Q: What does DFT (r2SCAN) give for YBi3V4O16 [C222]?
A: The distance to the next valence band is 0.05 eV.

Q: What does r²SCAN+rVV10 give for TaNS [R$\bar{3}$m]?
A: The electron density of states mass is 2.0 m_e, the effective density of conduction states at 300 K is 7.2e+19 per cm³, the distance to the next conduction band is 0.00 eV, the hole mass is 1.1 m_e, the hole density of states mass is 3.2 m_e and the effective density of valence states at 300 K is 1.4e+20 per cm³.